formula	space group	system	theory	remark	result	lab value
Mg7NiO8	P4/mmm	temperature: 300, grain: 20	Boltzmann equation in PET-OMat, on a structure that the potential relaxed and DFT didn't	-	Tr(κ_L)/3 at 300 K (BTE, ML interatomic potential) 23.63 W/m·K; BTE-calculated κ_latt in the direction of easiest heat flow at 300 K (ML interatomic potential) 24.29 W/m·K; MLIP-BTE phonon thermal conductivity at 300 K, minimised over all directions 22.31 W/m·K; max-to-min anisotropy ratio of the phonon thermal conductivity at 300 K from BTE calculations with a machine-learned force field 1.09; directionally averaged lattice thermal conductivity κ_L of the isotopically pure crystal at 300 K from the phonon BTE with an ML potential 24.96 W/m·K; average fractional linewidth Γ/ω at T = 300 K from the phonon BTE with an ML potential 1.09 %	-
Lu2IBr5	Cc	temperature: 300	Boltzmann equation in PET-MAD, on a structure that the potential relaxed and DFT didn't	-	Tr(κ_L)/3 at 300 K (BTE, ML interatomic potential) 0.69 W/m·K; BTE-calculated κ_latt in the direction of easiest heat flow at 300 K (ML interatomic potential) 1.00 W/m·K; MLIP-BTE phonon thermal conductivity at 300 K, minimised over all directions 0.42 W/m·K; max-to-min anisotropy ratio of the phonon thermal conductivity at 300 K from BTE calculations with a machine-learned force field 2.39; directionally averaged lattice thermal conductivity κ_L of the isotopically pure crystal at 300 K from the phonon BTE with an ML potential 0.69 W/m·K; average fractional linewidth Γ/ω at T = 300 K from the phonon BTE with an ML potential 2.74 %	-
magnesium germanium nitride (MgGeN2)	P-4m2	temperature: 300	Boltzmann equation in PET-MAD, on a structure that the potential relaxed and DFT didn't	-	Tr(κ_L)/3 at 300 K (BTE, ML interatomic potential) 102.91 W/m·K; BTE-calculated κ_latt in the direction of easiest heat flow at 300 K (ML interatomic potential) 113.36 W/m·K; MLIP-BTE phonon thermal conductivity at 300 K, minimised over all directions 82.03 W/m·K; max-to-min anisotropy ratio of the phonon thermal conductivity at 300 K from BTE calculations with a machine-learned force field 1.38; directionally averaged lattice thermal conductivity κ_L of the isotopically pure crystal at 300 K from the phonon BTE with an ML potential 125.08 W/m·K; average fractional linewidth Γ/ω at T = 300 K from the phonon BTE with an ML potential 0.30 %	-
K3Ni5O10	Cm	temperature: 300	Boltzmann equation in PET-OMat, on a structure that the potential relaxed and DFT didn't	without scattering by spins	Tr(κ_L)/3 at 300 K (BTE, ML interatomic potential) 2.35 W/m·K; BTE-calculated κ_latt in the direction of easiest heat flow at 300 K (ML interatomic potential) 3.53 W/m·K; MLIP-BTE phonon thermal conductivity at 300 K, minimised over all directions 0.81 W/m·K; max-to-min anisotropy ratio of the phonon thermal conductivity at 300 K from BTE calculations with a machine-learned force field 4.37; directionally averaged lattice thermal conductivity κ_L of the isotopically pure crystal at 300 K from the phonon BTE with an ML potential 2.37 W/m·K; lattice contribution to the a-axis thermal conductivity at 300 K (MLFF + BTE) 2.70 W/m·K	-
CuPtF6	P-1	temperature: 300	Boltzmann equation in PET-OMat, on a structure that the potential relaxed and DFT didn't	without scattering by spins	Tr(κ_L)/3 at 300 K (BTE, ML interatomic potential) 2.26 W/m·K; BTE-calculated κ_latt in the direction of easiest heat flow at 300 K (ML interatomic potential) 2.72 W/m·K; MLIP-BTE phonon thermal conductivity at 300 K, minimised over all directions 2.02 W/m·K; max-to-min anisotropy ratio of the phonon thermal conductivity at 300 K from BTE calculations with a machine-learned force field 1.35; directionally averaged lattice thermal conductivity κ_L of the isotopically pure crystal at 300 K from the phonon BTE with an ML potential 2.26 W/m·K; lattice contribution to the a-axis thermal conductivity at 300 K (MLFF + BTE) 2.02 W/m·K	-
TiGe2O6	P-31m	temperature: 300	Boltzmann equation in PET-MAD, on a structure that the potential relaxed and DFT didn't	-	Tr(κ_L)/3 at 300 K (BTE, ML interatomic potential) 11.72 W/m·K; BTE-calculated κ_latt in the direction of easiest heat flow at 300 K (ML interatomic potential) 11.89 W/m·K; MLIP-BTE phonon thermal conductivity at 300 K, minimised over all directions 11.38 W/m·K; max-to-min anisotropy ratio of the phonon thermal conductivity at 300 K from BTE calculations with a machine-learned force field 1.04; directionally averaged lattice thermal conductivity κ_L of the isotopically pure crystal at 300 K from the phonon BTE with an ML potential 11.94 W/m·K; average fractional linewidth Γ/ω at T = 300 K from the phonon BTE with an ML potential 1.69 %	-
lutetium borate (LuBO3)	R-3c	temperature: 300	Boltzmann equation in PET-MAD, on a structure that the potential relaxed and DFT didn't	-	Tr(κ_L)/3 at 300 K (BTE, ML interatomic potential) 7.12 W/m·K; BTE-calculated κ_latt in the direction of easiest heat flow at 300 K (ML interatomic potential) 7.88 W/m·K; MLIP-BTE phonon thermal conductivity at 300 K, minimised over all directions 6.75 W/m·K; max-to-min anisotropy ratio of the phonon thermal conductivity at 300 K from BTE calculations with a machine-learned force field 1.17; directionally averaged lattice thermal conductivity κ_L of the isotopically pure crystal at 300 K from the phonon BTE with an ML potential 7.19 W/m·K; average fractional linewidth Γ/ω at T = 300 K from the phonon BTE with an ML potential 1.85 %	-
Li2CuTaS4	P-42m	temperature: 300	Boltzmann equation in PET-MAD, on a structure that the potential relaxed and DFT didn't	-	Tr(κ_L)/3 at 300 K (BTE, ML interatomic potential) 4.43 W/m·K; BTE-calculated κ_latt in the direction of easiest heat flow at 300 K (ML interatomic potential) 8.56 W/m·K; MLIP-BTE phonon thermal conductivity at 300 K, minimised over all directions 2.37 W/m·K; max-to-min anisotropy ratio of the phonon thermal conductivity at 300 K from BTE calculations with a machine-learned force field 3.61; directionally averaged lattice thermal conductivity κ_L of the isotopically pure crystal at 300 K from the phonon BTE with an ML potential 4.45 W/m·K; average fractional linewidth Γ/ω at T = 300 K from the phonon BTE with an ML potential 4.84 %	-
Na2PbNiO4	C2/m	temperature: 300	Boltzmann equation in PET-OMat, on a structure that the potential relaxed and DFT didn't	-	Tr(κ_L)/3 at 300 K (BTE, ML interatomic potential) 2.92 W/m·K; BTE-calculated κ_latt in the direction of easiest heat flow at 300 K (ML interatomic potential) 3.12 W/m·K; MLIP-BTE phonon thermal conductivity at 300 K, minimised over all directions 2.74 W/m·K; max-to-min anisotropy ratio of the phonon thermal conductivity at 300 K from BTE calculations with a machine-learned force field 1.14; directionally averaged lattice thermal conductivity κ_L of the isotopically pure crystal at 300 K from the phonon BTE with an ML potential 2.92 W/m·K; average fractional linewidth Γ/ω at T = 300 K from the phonon BTE with an ML potential 2.73 %	-
K3NaMg2Si2O8	Pca21	temperature: 300	Boltzmann equation in PET-MAD, on a structure that the potential relaxed and DFT didn't	-	Tr(κ_L)/3 at 300 K (BTE, ML interatomic potential) 1.00 W/m·K; BTE-calculated κ_latt in the direction of easiest heat flow at 300 K (ML interatomic potential) 1.14 W/m·K; MLIP-BTE phonon thermal conductivity at 300 K, minimised over all directions 0.92 W/m·K; max-to-min anisotropy ratio of the phonon thermal conductivity at 300 K from BTE calculations with a machine-learned force field 1.24; directionally averaged lattice thermal conductivity κ_L of the isotopically pure crystal at 300 K from the phonon BTE with an ML potential 1.00 W/m·K; average fractional linewidth Γ/ω at T = 300 K from the phonon BTE with an ML potential 8.00 %	-
BaCu2O2	I4_1/amd	temperature: 300	Boltzmann equation in PET-MAD, on a structure that the potential relaxed and DFT didn't	-	Tr(κ_L)/3 at 300 K (BTE, ML interatomic potential) 2.47 W/m·K; BTE-calculated κ_latt in the direction of easiest heat flow at 300 K (ML interatomic potential) 2.76 W/m·K; MLIP-BTE phonon thermal conductivity at 300 K, minimised over all directions 1.88 W/m·K; max-to-min anisotropy ratio of the phonon thermal conductivity at 300 K from BTE calculations with a machine-learned force field 1.47; directionally averaged lattice thermal conductivity κ_L of the isotopically pure crystal at 300 K from the phonon BTE with an ML potential 2.48 W/m·K; average fractional linewidth Γ/ω at T = 300 K from the phonon BTE with an ML potential 4.68 %	-
CdAsP	I2_12_12_1	temperature: 300	Boltzmann equation in PET-MAD, on a structure that the potential relaxed and DFT didn't	-	Tr(κ_L)/3 at 300 K (BTE, ML interatomic potential) 3.60 W/m·K; BTE-calculated κ_latt in the direction of easiest heat flow at 300 K (ML interatomic potential) 4.83 W/m·K; MLIP-BTE phonon thermal conductivity at 300 K, minimised over all directions 2.75 W/m·K; max-to-min anisotropy ratio of the phonon thermal conductivity at 300 K from BTE calculations with a machine-learned force field 1.75; directionally averaged lattice thermal conductivity κ_L of the isotopically pure crystal at 300 K from the phonon BTE with an ML potential 3.63 W/m·K; average fractional linewidth Γ/ω at T = 300 K from the phonon BTE with an ML potential 1.60 %	-
zinc oxide (ZnO)	F-43m	temperature: 300	Boltzmann equation in PET-MAD, on a structure that the potential relaxed and DFT didn't	-	Tr(κ_L)/3 at 300 K (BTE, ML interatomic potential) 65.58 W/m·K; BTE-calculated κ_latt in the direction of easiest heat flow at 300 K (ML interatomic potential) 65.58 W/m·K; MLIP-BTE phonon thermal conductivity at 300 K, minimised over all directions 65.58 W/m·K; max-to-min anisotropy ratio of the phonon thermal conductivity at 300 K from BTE calculations with a machine-learned force field 1.00; directionally averaged lattice thermal conductivity κ_L of the isotopically pure crystal at 300 K from the phonon BTE with an ML potential 73.95 W/m·K; average fractional linewidth Γ/ω at T = 300 K from the phonon BTE with an ML potential 0.63 %	ZnO (P63mc): thermal conductivity 60 W/(m K) (ceramic, 298 K, 0.5% porosity)
KY4Hf2N7	R-3m	temperature: 300	Boltzmann equation in PET-MAD, on a structure that the potential relaxed and DFT didn't	-	Tr(κ_L)/3 at 300 K (BTE, ML interatomic potential) 7.41 W/m·K; BTE-calculated κ_latt in the direction of easiest heat flow at 300 K (ML interatomic potential) 9.47 W/m·K; MLIP-BTE phonon thermal conductivity at 300 K, minimised over all directions 3.29 W/m·K; max-to-min anisotropy ratio of the phonon thermal conductivity at 300 K from BTE calculations with a machine-learned force field 2.88; directionally averaged lattice thermal conductivity κ_L of the isotopically pure crystal at 300 K from the phonon BTE with an ML potential 7.46 W/m·K; average fractional linewidth Γ/ω at T = 300 K from the phonon BTE with an ML potential 1.95 %	-
CuPd2O3	Cccm	temperature: 300	Boltzmann equation in PET-MAD, on a structure that the potential relaxed and DFT didn't	-	Tr(κ_L)/3 at 300 K (BTE, ML interatomic potential) 34.34 W/m·K; BTE-calculated κ_latt in the direction of easiest heat flow at 300 K (ML interatomic potential) 40.10 W/m·K; MLIP-BTE phonon thermal conductivity at 300 K, minimised over all directions 26.54 W/m·K; max-to-min anisotropy ratio of the phonon thermal conductivity at 300 K from BTE calculations with a machine-learned force field 1.51; directionally averaged lattice thermal conductivity κ_L of the isotopically pure crystal at 300 K from the phonon BTE with an ML potential 35.99 W/m·K; average fractional linewidth Γ/ω at T = 300 K from the phonon BTE with an ML potential 0.80 %	-
Ga3O3N	R-3m	temperature: 300	Boltzmann equation in PET-MAD, on a structure that the potential relaxed and DFT didn't	-	Tr(κ_L)/3 at 300 K (BTE, ML interatomic potential) 14.94 W/m·K; BTE-calculated κ_latt in the direction of easiest heat flow at 300 K (ML interatomic potential) 16.81 W/m·K; MLIP-BTE phonon thermal conductivity at 300 K, minimised over all directions 14.01 W/m·K; max-to-min anisotropy ratio of the phonon thermal conductivity at 300 K from BTE calculations with a machine-learned force field 1.20; directionally averaged lattice thermal conductivity κ_L of the isotopically pure crystal at 300 K from the phonon BTE with an ML potential 15.14 W/m·K; average fractional linewidth Γ/ω at T = 300 K from the phonon BTE with an ML potential 1.96 %	-